PBEsol ΔSCF on r²SCAN+rVV10 geometries run on (0001)-oriented β-Si3N4 with surface concentrations of 6.0 × 10¹⁴ OH/cm² and 6.0 × 10¹⁴ NH/cm², surface O atom (bonded to Si, and to Hf of the adsorbate; accepting an H bond from N; level with the adsorbate-free surface's top heavy atom) beside intact adsorbed HfCl4, coverage 0.67 per nm² (remark: its lab check passed, but had no case like this; the surface is metastable, as it has a lower form; a bond of the surface opens) finished: O 1s BE (vs. E_vac of the adsorbate-free surface, one-point calibration to experiment) = 537.06 eV
PBEsol ΔSCF on r²SCAN+rVV10 geometries run on bare Mo(110), O atom (in C4O4W; bonded to C) of the adsorbed product of the step W(CO)5* → W(CO)4* + CO* (earlier: W(CO)6 dissociates at its bond to CO), coverage 0.89 per nm² (remark: its lab check passed, but had no case like this; the product may have lower forms; a charge-transfer final state, so the main line may lie higher) finished: O 1s BE (vs. EF, one-point calibration to experiment) = 532.26 eV